First-principles data

crystal; system; method; remark; result
SiH3SiH2SiH2(ads) on Si-terminated t-MoSi2(112) (Cl precoverage = 8.1 nm⁻²); slab cell with a surface area of 1.24 nm²; rev-vdW-DF2; "the surface itself rearranges; the layer rearranges into a higher form than its reference, and a lower one may exist; the layer has a lower arrangement that the search missed; may include a further rebuilding of the surface"; "shortest bond from adsorbate Si to surface Si 2.40 Å; Si–H bond length in the adsorbate 1.49 Å; d_Si–Si of the adsorbed species 2.35 Å"
SiH3SiH2SiH2 adsorption on NiSi(111) terminated by both Ni and Si, bearing 1.9 preadsorbed ethylcyclopentadienyl ligands per nm²; slab cell with a surface area of 1.54 nm²; rev-vdW-DF2; -; "shortest bond from adsorbate Si to surface Si 2.36 Å; maximum Si-H bond length within the adsorbate 1.50 Å; d_max(Si-Si) within the adsorbate 2.35 Å"
SiH3SiH2(ads) on NiSi2(111) (Si-term., 1.7 PF3/nm² preadsorbed); slab cell with a surface area of 1.15 nm²; rev-vdW-DF2; an adsorbed state may be short-lived; "shortest bond from adsorbate Si to surface Si 2.35 Å; Si–H bond length in the adsorbate 1.50 Å; d_Si–Si of the adsorbed species 2.35 Å"
adsorbed SiH2I on Si-terminated NbSi2(10-12) carrying 6.5 pre-adsorbed Br per nm²; slab cell with a surface area of 1.53 nm²; rev-vdW-DF2; "the surface itself rearranges; the layer rearranges into a higher form than its reference, and a lower one may exist"; "shortest bond from adsorbate Si to surface Si 2.37 Å; maximum Si-H bond length within the adsorbate 1.50 Å; Si–I bond length in the adsorbate 2.48 Å"
cyclic surface species [CH(SiH)CHCHCHCH] on the Si termination of Mo5Si3(110); -; rev-vdW-DF2; -; "shortest bond from adsorbate Si to surface Si 2.41 Å; shortest Si-Mo distance (adsorbate Si, surface Mo) 2.52 Å; shortest C-Si distance (adsorbate C, surface Si) 1.93 Å; Si–H bond length in the adsorbate 1.50 Å; Si–C bond length in the adsorbate 1.92 Å; d_max(C-C) within the adsorbate 1.56 Å"